Task: estimate the PBEsol ΔSCF on r2SCAN+rVV10 geometries result for a surface Rh atom (bonded to 9 Rh, and to N of the adsorbate; 0.1 Å above the adsorbate-free surface's top heavy atom) beside intact adsorbed HNEt2 on bare Rh(111) (coverage 1.01 per nm²) (remark: its lab check passed, but had no case like this).
Answer: Rh 3d5/2 binding energy (referenced to the Fermi level, calibrated to one measured line) 307.11 eV and ΔE_B(Rh 3d5/2) relative to the substrate line -0.11 eV